DFT results

Mn2InGe [P4/mmm]
functional: GGA-PBEsol
softest optical mode frequency at q = 0 (negative if unstable): 85.58 cm-1